DFT results

- monoclinic Ca2FeCo3Si2P2 in #5: r2SCAN meta-GGA average distance d_avg from Co to the 4 nearest atoms 2.234 Å, average distance d_avg from Fe to the 4 nearest atoms 2.211 Å